When P_Hf in baddeleyite-type HfO2 (charge 0, spin 1/2, about C1 symmetry, nucleus: P with 3 O at 1.57 to 1.59 Å, part of the defect and with the most spin) is calculated with PBEsol on HSE06 geometries (remark: this charge is never the stable one), the N↑ − N↓ in the atom's Voronoi cell is 0.511 electrons.
When the reaction O-H* + Ru(tmm)(CO)3 → O-Ru(CO)3(tmm·H)* (Ru(tmm)(CO)3 = tricarbonyl(trimethylenemethane)ruthenium) at a full inhibitor layer of (dimethylamino)trimethylsilane (bound by SiMe3(NMe2) + H* → SiC3H9* + C2H7N; 2.8 per nm²) on a-SiO2 with an OH site density of 4.1 sites/nm² (simulation cell cross-section 1.45 nm²) is calculated with r²SCAN+rVV10 (remark: not checked against measurements; one patch of a glass that a learned potential made; the slab has a lower form), the reaction energy to the adsorbed products, relative to the separated reactants is 1.49 eV.
We ran scalar-relativistic CCSD(T) on an isolated neutral Cl–Mn atom pair (lowest-lying state found, central collision (b = 0), energy in the centre-of-mass frame) (remark: not checked against measurements; less sure, as one determinant describes the pair poorly) and found that its minimum approach distance at an energy of 1 eV is 1.658 Å, its minimum approach distance at an energy of 3 eV is 1.575 Å and its minimum approach distance at an energy of 10 eV is 1.403 Å.
We ran ωB97M-V/SMD//B3LYP-D4 with no outer waters on [InCl2(H2O)4]+ in water (geometry: octahedral, multiplicity: 1) and found that its bond order between indium and chlorine from Wiberg analysis is 0.70, its In–O_w Wiberg bond index (min) is 0.26 and its largest Wiberg index between indium and any aqua ligand is 0.27.
We ran r2SCAN on Al_Ti in tetragonal PbTiO3 (#99) and found that its Bader charge on Al for defect charge state q = -1 is 2.58 e.
We ran LDA on wurtzite Al0.67Sc0.33N containing 16.7 at.% boron relative to total cations ((0001) film, +2% epitaxial strain, one Al24Sc16B8N48 SQS supercell) (remark: the same calculation in r2SCAN+rVV10 missed its lab check) and found that its high-frequency dielectric constant perpendicular to the c axis is 5.80 and its electronic contribution-only relative permittivity ε_∞,33, 3 ∥ c is 6.03.
When In_Si in zinc-blende SiC ([defect] = 1×10²⁰ cm⁻³, q = -1, ignoring scattering from mobile carriers) is calculated with PBEsol (partly with r²SCAN force constants) + T-matrix and Boltzmann transport (remark: the same calculation in r2SCAN missed its lab check on dopants that give free carriers; the defect's scattering is probably a little low; may not be converged in the phonon mesh; from a small supercell, whose images affect the defect strongly), the lattice thermal conductivity reduction at 300 K is 60 % and the defect contribution to the thermal resistivity at 300 K is 3.1 m K/kW.
When the reaction CH3CCHC(CH2)O* + O* → CH2CCHC(CH2)O* + OH* on the Mo(110) surface is calculated with r²SCAN+rVV10//rev-vdW-DF2 (remark: the same calculation in rev-vdW-DF2 missed its lab check), the energy barrier measured from the isolated adsorbed reactants is 1.57 eV.
When 4H-SiC (P63mc) with As on 1.56% of the C sites (7.6×10²⁰ cm⁻³) (periodic array of neutral dopants, site beside 4 Si (hexagonal), at the undoped r2SCAN lattice, site symmetry 3m, no spin-orbit coupling) is calculated with HSE06 on r²SCAN geometries (remark: not checked against measurements; another form is close in energy, and other methods may prefer it; the Fermi level is uncertain), the Fermi level position above the CBM is 0.303 eV.
When HfCl4 adsorbed on bare (111) face of rhodium (simulation cell cross-section 0.99 nm²) is calculated with rev-vdW-DF2//r²SCAN+rVV10 (remark: this method missed its lab check on desorption; its electronic state is in doubt; r2SCAN+rVV10's magnetism here may be an artefact), the molecular ΔE_ads (negative for binding) is -2.13 eV.
We ran HSE06 on wurtzite GaN doped with Hf (12.5% of cation sites), charge-compensated by cation vacancies (4.17% of cation sites) (zero stress, one Ga40Hf6N48 special quasirandom structure (SQS)) (remark: this method missed its lab check) and found that its calculated band-gap energy (counting any defect levels) is 2.77 eV.
We ran r²SCAN+rVV10 on a free-standing (101) film of 5 cation layers cut from tetragonal (P42/nmc) Hf0.5Zr0.5O2 (indexed on a 3.6 × 3.6 × 5.2 Å cell, Hf and Zr in alternate planes, with 1 × (O replaced by 2 Cl) on each face per 45 Å² cell) (remark: not checked against measurements) and found that its interlayer relaxation between cation layers 1 and 2 relative to the bulk (numbered from the surface, averaged over both faces) is 0.2 % and its interlayer relaxation between cation layers 2 and 3 relative to the bulk (numbered from the surface, averaged over both faces) is 0.0 %.